Calculated properties

1. ScSbO4 in No. 14: LAK volume 12.0 Å³/atom
2. BaMn2PAs in No. 107: MACE-MPA-0 (machine-learned potential) (remark: without LO-TO splitting) highest zone-center phonon frequency 327 cm-1